Computed values

formula & symmetry & method & computed band gap [eV] \\
\hline
Li2RhGa & F-43m & PBEsol+DMFT & 0.00 \\